DFT results

According to r²SCAN+rVV10, AlCl3 on the Si(100)-(2×1):F surface, one F on every dimer atom (coverage 0.85 per nm², intact) (remark: at best metastable, as a reacted form is lower in r2SCAN+rVV10) has a shortest interfacial Al-F bond, adsorbate Al to substrate F of 1.87 Å and a largest change in Al-Cl bond length on adsorption of 0.053 Å.